Simulation summary

Compound, Space group, Case, Functional, Result
Sr4SiP4, P42/nmc, temp. 300 K, r2SCAN+rVV10, "single-grain lattice thermal conductivity κ_l (a axis, 100 nm grain) 2.2 W m⁻¹ K⁻¹; b-axis κ_ph within one 100 nm crystallite 2.2 W m⁻¹ K⁻¹; lattice contribution to the thermal conductivity along c within one grain of size 100 nm 2.2 W m⁻¹ K⁻¹"
CsSCN, Pnma, holes, HSE06 + SOC, Seebeck coefficient S at room temperature and doping concentration 1e+18 cm⁻³ 776 μV K⁻¹; Seebeck coefficient S at room temperature and doping concentration 1e+19 cm⁻³ 578 μV K⁻¹; Seebeck coefficient S at room temperature and doping concentration 1e+20 cm⁻³ 379 μV K⁻¹; Seebeck coefficient S at room temperature and doping concentration 1e+21 cm⁻³ 180 μV K⁻¹